Computed values

crystal  case  method  remark  r(Ru-Cl) at the TS, bond formed [Å]  r(Ru-Cl) at the TS, bond broken [Å]  lower bound on ν‡, the imaginary frequency at the saddle point [cm-1]
Ru(10-10) with 1.1 Cl per nm² on its terrace  etch step *RuO2 + *Cl → RuO2Cl(g) (the Ru is an adatom, and takes Cl from the terrace), 0.92 nm² cell  r²SCAN+rVV10  its electronic state is in doubt; r2SCAN+rVV10's magnetism here may be an artefact  3.17  3.62  64